We ran r2SCAN on zinc on the Co sublattice at the Σ11 (113)[1-10] symmetric tilt grain boundary in fluorite CoSi2 (1.07 solute atoms per nm²) (remark: not checked against measurements) and found that its E_seg (best site, relative to the matching site in bulk CoSi2, negative if bound) is -0.35 eV.